MnCu3Al6 (space group P3m1) by r²SCAN -> average volume per atom 14.7 Å³ per atom
La$_{2}$Ni$_{3}$PtGe$_{4}$ (space group P$\bar{4}$m2) by r2SCAN+rVV10 -> average volume per atom 17.4 Å³ per atom
Ba$_{4}$Ga$_{6}$Al$_{8}$SiGe (space group I$\bar{4}$2m) by SG4 -> average volume per atom 21.9 Å³ per atom
BaCuSbTe$_{3}$ (space group P2$_{1}$/m) by GGA-PBEsol -> average volume per atom 31.5 Å³ per atom